Simulation summary

r2SCAN run on trigonal Ba₂Tl₃Al intermetallic [P3m1] finished: theoretical E_gap = 0.00 eV